Simulation summary

We ran r2SCAN+rVV10 with HSE06 band edges on La on Sr's site in Sr2ZnSbP (space group P21/m) (site 2e at 0.23 0.25 0.97) and found that its number of unpaired electrons in the +1 charge state is 0.00 and its number of unpaired electrons in the 0 charge state is 1. When Pr vacancy in PrOBr (space group P4/nmm) is calculated with HSE (remark: 4f levels left out), the transition level ε(3-/-) measured from the VBM is 1.65 eV and the transition level ε(3-/-) measured down from the CBM is 3.88 eV. We ran r²SCAN on the (10-11) surface of Dy5Tl3 (space group P63/mcm) (ending in Dy over DyTl) and found that its mean of the two principal surface stresses (tension positive) is 0.6 N/m. We ran HSE on the (11-1) surface of Cu2HgSiTe3S (space group Cm) (ending in half a plane of Hg over S, from the bulk band edges) and found that its E_vac − E_CBM is 4.25 eV. When the Ga_Ta defect in wolframite-type gallium orthotantalate is calculated with HSE (remark: further charges may be stable), the transition level ε(2-/-) measured from the VBM is 1.48 eV and the transition level ε(2-/-) measured down from the CBM is 3.70 eV. We ran r²SCAN on the (010) surface of Cs2Zn(N3)4 (space group Pca21) (ending in Cs (out of Cs2N2) over half a plane of N, half a plane of N, half a plane of N, CsN2 (out of Cs2N2) and N) and found that its position of filled surface states above the valence band edge is 0.55 eV and its mean of the two principal surface stresses (tension positive) is 0.2 N/m. We ran r²SCAN on the neutral v_Cr defect in dichromium carbide (space group Pnnm) (Cr-rich) and found that its unrelaxed defect formation energy is 2.48 eV and its change in total magnetic moment is 2.9 Bohr magnetons. We ran r²SCAN on the (010) surface plane of Zr7P4 (space group C2/m) (Zr7P4 termination above Zr7P4) and found that its vacuum work function is 3.56 eV. When Li on Mg's site in MgCd3S4 (space group P-43m) is calculated with r2SCAN+rVV10 with HSE06 band edges, the number of unpaired electrons in the +1 charge state is 0.00, the number of unpaired electrons in the 0 charge state is 1 and the number of unpaired electrons in the -1 charge state is 0.00. We ran r2SCAN+rVV10 on a random alloy of Pb0.491Mg0.509S (space group Fm-3m) and found that its avg. NN spacing (Pb–S) is 2.93 angstrom and its avg. NN spacing (Mg–S) is 2.71 angstrom. When S migration by the interstitial mechanism in Si3N4 (β-phase, charge 0) is calculated with RPA+ on HSE06's orbitals (remark: this method missed its lab check), the migration energy along the [0 0 1] direction is 0.70 eV. When the Mg_Na defect in Na14Cd2O9 (space group P-3) (site 6g at 0.04 0.36 0.09) is calculated with r2SCAN with HSE06 band edges, the transition level ε(0/+) measured from the VBM is 2.79 eV and the transition level ε(0/+) measured down from the CBM is 0.09 eV. When the (001) surface of YIrGe2 (space group Immm) (ending in 2 Y over 2 Ge) is calculated with r²SCAN, the vacuum work function is 2.40 eV. We ran HSE on Hf on La's site next to interstitial H in hexagonal La2O3 (space group P-3m1) (remark: a level of Hf_La–H_i(-2) may be missing) and found that its net spin moment at charge -2 is 0 Bohr magnetons. When Zn vacancy in CdZn2S3 (space group Cc) (site 4a at 0.0 0.25 0.5, in the growth that favours it most) is calculated with r2SCAN with HSE06 band edges, the defect formation energy ΔH_D,q (q = +4, E_F = E_V) is 1.63 eV, the defect formation energy ΔH_D,q (q = +3, E_F = E_V) is 1.59 eV, the defect formation energy ΔH_D,q (q = +2, E_F = E_V) is 1.37 eV, the defect formation energy ΔH_D,q (q = +1, E_F = E_V) is 2.14 eV, the defect formation energy ΔH_D,q (q = 0, E_F = E_V) is 2.46 eV and the defect formation energy ΔH_D,q (q = -1, E_F = E_V) is 3.24 eV. We ran r²SCAN on the (0001) surface plane of Ta4C3 (space group R3m) (Ta termination above C) and found that its vacuum work function is 5.04 eV.